MgHgSe2 (P3m1), -0.75% uniaxial strain along [1-100]
functional: SevenNet-l3i5 (machine-learned potential)
lowest optical-branch frequency at the BZ center (negative for an imaginary mode): 38.40 cm-1

FeOCl-type TiNBr
functional: MACE-MPA-0+D3(BJ) (machine-learned potential)
lowest optical-branch frequency at the BZ center (negative for an imaginary mode): 70.81 cm-1

ScYN2 (P4/mmm, No. 123)
functional: WC
lowest optical-branch frequency at the BZ center (negative for an imaginary mode): -152.2 cm-1

InRbCs2F6 (Fm-3m, No. 225)
functional: PET-MAD-S 1.6 (machine-learned potential)
lowest optical-branch frequency at the BZ center (negative for an imaginary mode): -62.19 cm-1

SmCa (R-3m, No. 166)
functional: MACE-MPA-0 (machine-learned potential)
lowest optical-branch frequency at the BZ center (negative for an imaginary mode): 52.90 cm-1

ZnHg (P4/mmm, No. 123)
functional: PBE
lowest optical-branch frequency at the BZ center (negative for an imaginary mode): 45.29 cm-1

Cd3Na (Pm-3m, No. 221)
functional: PBEsol
lowest optical-branch frequency at the BZ center (negative for an imaginary mode): 71.00 cm-1

Al2AgTi (Fm-3m, No. 225)
functional: PET-OMat-S (machine-learned potential)
lowest optical-branch frequency at the BZ center (negative for an imaginary mode): 147.5 cm-1

Nb2GeSn (P-6m2, No. 187)
functional: PET-MAD-S 1.6 (machine-learned potential)
lowest optical-branch frequency at the BZ center (negative for an imaginary mode): -77.26 cm-1

Al2O3 (R3m, No. 160), -3% (0001) biaxial strain
functional: rigid-ion Morse (force field)
lowest optical-branch frequency at the BZ center (negative for an imaginary mode): 135.0 cm-1

SnPbPSb (R3m, No. 160)
functional: PBE+D3(BJ)
lowest optical-branch frequency at the BZ center (negative for an imaginary mode): 29.66 cm-1

CsO (Immm)
functional: PBEsol
lowest optical-branch frequency at the BZ center (negative for an imaginary mode): 69.69 cm-1
⟨ε∞⟩: 3.289
zero-frequency electronic refractive index (directional average): 1.814

Pd3Fe (P4/mmm, No. 123)
functional: EAM (force field)
remark: not the ground state
lowest optical-branch frequency at the BZ center (negative for an imaginary mode): 100.1 cm-1

MoCrS4 (P-6m2)
functional: LDA
lowest optical-branch frequency at the BZ center (negative for an imaginary mode): 38.94 cm-1

Sn3SiC4 (P-43m)
functional: PET-OMat-S (machine-learned potential)
lowest optical-branch frequency at the BZ center (negative for an imaginary mode): 139.9 cm-1

HfSe2, 2D slab, +2.4% in-plane uniaxial strain perpendicular to the shortest lattice vector
functional: LDA
lowest optical-branch frequency at the BZ center (negative for an imaginary mode): 94.72 cm-1

VAlS4 (Cmmm, No. 65)
functional: SevenNet-0 (machine-learned potential)
lowest optical-branch frequency at the BZ center (negative for an imaginary mode): -126.2 cm-1

PbGeO4 (Cmmm, No. 65)
functional: PBE
lowest optical-branch frequency at the BZ center (negative for an imaginary mode): 47.76 cm-1

GaInAs2 (P3m1, No. 156)
functional: PBE
lowest optical-branch frequency at the BZ center (negative for an imaginary mode): 46.08 cm-1

AlTlH4 (C2/c, No. 15)
functional: SevenNet-l3i5 (machine-learned potential)
lowest optical-branch frequency at the BZ center (negative for an imaginary mode): 21.84 cm-1

In2NaSr (Fm-3m, No. 225)
functional: r²SCAN
lowest optical-branch frequency at the BZ center (negative for an imaginary mode): 53.66 cm-1

RbH2PO3Te (Cm, No. 8), at the lattice parameters of KH2PO3Te
functional: PBEsol
lowest optical-branch frequency at the BZ center (negative for an imaginary mode): 75.29 cm-1
⟨ε∞⟩: 3.446
zero-frequency electronic refractive index (directional average): 1.856

Bi2S3, 2D slab, under an in-plane biaxial strain of -2%
functional: r²SCAN
lowest optical-branch frequency at the BZ center (negative for an imaginary mode): 32.99 cm-1

MoTe2, 2D slab, uniaxial Δa/a0 = +1.2%, with a the shortest lattice vector
functional: PBE
lowest optical-branch frequency at the BZ center (negative for an imaginary mode): 109.5 cm-1